First-principles data

1. Co3NiCu2Sn2 (Fmmm): r²SCAN (remark: doubtful: it relaxed to a cell whose proportions differ from the given one's by over 8%) cell volume per atom 13 Å³/atom
2. CdIn2HfO6 (cadmium indium hafnium oxide) (R3, rhombohedral), in the CdIn2GeO6 lattice: GGA-PBEsol lowest ω_opt(Γ) (< 0 if imaginary) 110.8 cm^-1, average high-frequency dielectric constant 4.762, orientationally averaged refractive index in the long-wavelength limit 2.182, optical birefringence (extraordinary minus ordinary) -0.084
3. MnAgZnIn intermetallic (P4mm, tetragonal), -2.25% [110] uniaxial strain: PET-OMat-S (machine-learned potential) (remark: doubtful: it relaxed to a cell whose proportions differ from the given one's by over 8%) cell volume per atom 17 Å³/atom
4. PbCd3S4 (lead cadmium sulfide) (Cm, monoclinic), in the PbCd3Se4 lattice: GGA-PBEsol calculated lowest direct band-gap energy E_dir 1.411 eV
5. VTaMoRu intermetallic (P4mm, tetragonal): GGA-PBEsol cell volume per atom 15 Å³/atom
6. Hf2ZrGa3Al6 intermetallic (Fmmm, orthorhombic), (001)-plane biaxial strain: -0.8%: r²SCAN maximum distance from Al to its first-shell neighbors 2.970 Å, lattice strain Δd/d_0 of the (001) planes 0.168 %
7. Na2CuNbS4 (sodium copper niobium sulfide) (I-42m, tetragonal): evGW0@r²SCAN calculated lowest direct band-gap energy E_dir 2.264 eV
8. KNO3 (R32, rhombohedral): r²SCAN (remark: without LO-TO splitting) ω_max(Γ) 1398 cm^-1